Simulation summary

PET-OMat-S (machine-learned potential) run on Zr2PdCu3In2 (space group P-4m2), Sn substituting for In, 1 in 8 finished: ΔE_sub = 0.03 eV
r2SCAN meta-GGA run on Rh5NiAl4(110) (space group P4/mmm), 6.3 Å film finished: electron work function = 4.79 eV
SevenNet-l3i5 (machine-learned potential) run on Li3AlGa2S6 (space group Cm) finished: transverse wave speed cT in a polycrystalline solid = 2.050 km s⁻¹, ΘD (elastic) = 262.9 K
SG4 run on ZrTi5NbN7 (space group Cm), Se substituting for N (site 1 of 7), 1 in 21 finished: average DOS within approximately ±0.4 eV of the Fermi level = 0.434 states/eV per atom
HSE06 hybrid DFT run on YPd2Si (space group P6_3/mmc), neutral interstitial Y, 32-atom cell finished: average DOS within approximately ±0.4 eV of the Fermi level = 0.386 states/eV per atom
DFT-LDA run on K3Cd3OCl8 (space group P1), far pair finished: calculated largest Eg near the Fermi energy = 1.554 eV, calculated gap between the highest occupied and lowest unoccupied levels = 0.373 eV
r²SCAN+D3(BJ)-ATM+SOC run on AuIn3SnSb (space group Pmm2), Ge replacing Sn, 1 in 4 finished: ΔE_sub = 0.19 eV
r²SCAN+D3(BJ)-ATM+SOC run on LaSc2Al2(100) (space group P4/mbm), 12.8 Å film finished: calculated energy band gap = 0.00 eV
DFT-LDA run on Ca3Al2Si2 (space group C2/m), In substituting for Al, 1 in 10 (remark: doubtful: it includes the strain energy of another functional's geometry) finished: ΔE_sub = 0.04 eV
HSE06 hybrid DFT run on ordered AlAs0.2Sb0.8 (space group I-4), Te replacing Sb, 1 in 16 (remark: doubtful) finished: ΔE_sub = 0.65 eV
r²SCAN+SOC run on Pt2Cu3 (space group P42/m), (110) surface, 8.2 Å film finished: average DOS within approximately ±0.2 eV of the Fermi level = 0.602 states/eV per atom
DFT (PBEsol) run on ScTaFe4 (space group F-43m), Hf substituting for Ta, 1 in 4 finished: ΔE_sub = -0.49 eV